According to Stillinger-Weber (force field), wurtzite CdTe [P63mc] (started as Cmc21) has a bulk modulus K of 28 GPa. As measured, CdTe (zincblende, F-43m) has a bulk modulus of 42.5 GPa (ultrasonic). According to DFT-r2SCAN, CdPbSSe [#25] has a mean atomic volume of 32.1 Å3/atom. At the PW91 level, ScTiN2 [P3m1] shows an average DOS within approximately ±0.4 eV of the Fermi level of 0.272 states/eV per atom. According to CHGNet 0.3.0 (machine-learned potential), cubic SnO2 [#205] (+1% (111) biaxial strain) has an elastic strain energy of 1.904 meV atom⁻¹ and an average in-plane normal stress (+ tensile, − compressive) of 2.571 GPa.